Calculated properties

ZnCdS2 [Pmmn], 2 + 2 superlattice / r2SCAN meta-GGA / mean distance from Zn to its 6 nearest neighbours 2.573 Å